First-principles data

vdW-DF-cx gives Ti2CuAg3 (space group P-6m2) an average DOS within approximately ±0.2 eV of the Fermi level of 0.750 states/eV per atom.
HLE17 predicts that tetragonal TlCuMg4 (space group No. 97) has an average DOS within approximately ±0.2 eV of the Fermi level of 0.370 states/eV per atom.
MS-B86bl predicts that IrGe (space group Pnma) (on the lattice of IrSi) has an average DOS within approximately ±0.2 eV of the Fermi level of 0.442 states/eV per atom.
LAK predicts that W6SiAs (space group Pm-3) has an average DOS within approximately ±0.2 eV of the Fermi level of 0.475 states/eV per atom.
r²SCAN gives rhombohedral Cu3Mg2As (space group No. 166) an average DOS within approximately ±0.2 eV of the Fermi level of 0.249 states/eV per atom.
LDA predicts that monoclinic Al4AsSbBi2 (space group No. 10) has an average DOS within approximately ±0.2 eV of the Fermi level of 0.440 states/eV per atom.
HISS predicts that cubic CdNi4Yb (space group No. 216) has an average DOS within approximately ±0.2 eV of the Fermi level of 0.480 states/eV per atom.
MS1 predicts that YZrIn (space group P63/mmc) has an average DOS within approximately ±0.2 eV of the Fermi level of 1.417 states/eV per atom.
r²SCAN gives rhombohedral SnPd2CuAu2 (space group No. 160) an average DOS within approximately ±0.2 eV of the Fermi level of 0.364 states/eV per atom.
r2SCAN+D3(BJ) gives C11b molybdenum digermanide (+0.8% [001] uniaxial strain) an average DOS within approximately ±0.2 eV of the Fermi level of 0.166 states/eV per atom, a ⟨v_F⟩ of 4.271 10⁵ m/s, a strain energy per atom of 1.072 meV/atom and a uniaxial tensile stress (negative in compression) of 2.796 GPa.
LDA predicts that tetragonal Al3Ir4Mo (space group No. 123) has an average DOS within approximately ±0.2 eV of the Fermi level of 0.689 states/eV per atom.
TASK gives La4SnGe3 (space group Cm) (-2% biaxial strain in the (010) plane) an average DOS within approximately ±0.2 eV of the Fermi level of 0.725 states/eV per atom.